Crystal; Symmetry; Case; Method; Remark; Result
α-quartz silica; -; defect pair of a Hf dopant on a Si site and a S dopant on an O site, charge +3, spin 1/2, about C1 symmetry, nucleus: Si with 3 O at 1.59 Å and 1 S at 2.34 Å, 2.34 Å from the atom with the most spin; DD-PBE0 on HSE06 geometries; the isotropic part lacks core polarization; "²⁹Si isotropic hyperfine coupling constant 21.0 MHz; ²⁹Si anisotropic hyperfine parameter b (with A∥ = a + 2b) 0.82 MHz"
tetragonal rutile tin dioxide; -; defect pair of a Zn dopant on a Sn site and an interstitial H atom, charge 0, spin 1/2, about C1 symmetry, nucleus: H with 1 O at 0.98 Å, part of the defect, 2.97 Å from the atom with the most spin; HSE06 hybrid DFT; -; "¹H Fermi contact coupling 0.03 MHz; ¹H dipolar hyperfine coupling T (A∥ = a_iso + 2T) 2.59 MHz; atomic spin population (Voronoi partitioning) -0.001 electrons"
ruthenium monosilicide (RuSi); No. 221; in tension along [211], other stresses relaxed; r2SCAN meta-GGA; "not checked against measurements; in r2SCAN an instability sets in before the peak"; engineering tensile strain at peak stress 20 %
single Ta adatom on free-standing pristine monolayer 1H-WSe2 under 6% biaxial tensile strain; -; -; HSE06+rVV10 on r²SCAN+rVV10 geometries; the same calculation in r2SCAN+rVV10 missed its lab check; "E_ads at the most favorable site, referenced to the isolated atom, positive for binding 7.81 eV; energy at the top of the pass-through barrier, relative to the atom far from the sheet -2.34 eV"
Ga-Zn-O in the amorphous phase (Ga:Zn at. ratio 2:1); -; "O atom (bonded to 3 Ga; 3.95 Å from the defect) at interstitial H (charge +1; as a hydroxyl; nearest metals Zn at 2.3 Å, Ga at 2.4 Å, Zn at 2.5 Å, Ga at 2.7 Å and Ga at 3.2 Å)"; r2SCAN meta-GGA; "not checked against measurements; a learned potential made the glass; includes a lasting rearrangement of the glass; without the cell's charged background, about 0.2 eV higher per unit of positive charge; with the core hole its sign may differ"; "initial-state ΔBE(O 1s) vs. the O mean in the defect-free film 0.15 eV; initial-state contribution to the O 1s binding energy shift, referenced to the same atom with no defect present -0.10 eV"
single Zn atom on freestanding 1T-PtS2 monolayer with one S vacancy in the top S layer; -; where it lands from above; r²SCAN+rVV10; this method missed its lab check; signed height from the midplane of the layer, positive above 1.34 Å
In-Ga-Zn oxide (amorphous, 1:3:6 metal atomic ratio); -; "O atom (bonded to 1 In, 1 Ga and 2 Zn; 2.89 Å from the defect) at interstitial H (charge -1; as a hydroxyl; nearest metals Zn at 2.3 Å, Zn at 2.3 Å, Zn at 2.6 Å, Zn at 2.7 Å and In at 2.8 Å)"; r2SCAN meta-GGA; "such values missed their lab check; a learned potential made the glass; metals trap two of the electrons, and in HSE06 such forms are almost never as stable as charge +1"; "C_Q(¹⁷O) 4.07 MHz; quadrupolar asymmetry 0.53"
atomic N adsorbed on hydroxylated MgO(111), with 13.1 bridging OH per nm²; -; coverage 1.09 per nm², reacted: NH (with H from the surface, on O); HSE06-D3//r²SCAN+rVV10; "not checked against measurements; other products may be lower"; reactive adsorption energy relative to the gas-phase molecule (negative = exothermic) -2.18 eV
unpassivated RuO2(110) surface; -; etch step CH3Cl(g) → CH3 (on 1 Ru) + Cl (on 1 Ru) (CH3Cl breaking its C-Cl bond), 1.18 nm² cell; r²SCAN+rVV10; "not checked against measurements; r2SCAN+rVV10's magnetism here may be an artefact"; "initial-state adsorption energy E_ads (negative values indicate binding) -1.11 eV; product energy with respect to the separated reactants -1.00 eV"
HNMe2 adsorbed on GaN(0001), with H on three in four of the top Ga atoms; -; coverage 0.95 per nm², intact; r²SCAN+rVV10; "the slab has an unscreened polarization field; a bond of the surface opens"; "adsorbate net charge from Bader analysis 0.12 e; adsorption-induced vacuum level shift -1.11 eV"
niobium at the Σ3 (112)[1-10] symmetric tilt grain boundary in fcc rhodium; -; one solute atom per 0.71 nm²; r2SCAN meta-GGA; not checked against measurements; segregation energy to the free surface, referenced to a substitutional solute in bulk Rh, without solute migration to another surface site after cleavage (negative favours segregation) 0.14 eV
surface reaction Al(C2H5)3I* → Al(C2H5)3* + I* over η2-CuAl(001) (Al/Cu termination, b < c < a setting); -; -; harmonic transition-state theory on optB88-vdW//rev-vdW-DF2; "the same calculation in rev-vdW-DF2 missed its lab check on barriers; only an estimate, as no saddle converged"; "log10 k_f(200 °C) in s⁻¹ 8.1; log10 k_f(300 °C) in s⁻¹ 9.0; log10 k_f(400 °C) in s⁻¹ 9.6; log10 of the reverse rate constant in s⁻¹ at 300 °C, per site at unit coverages 6.4"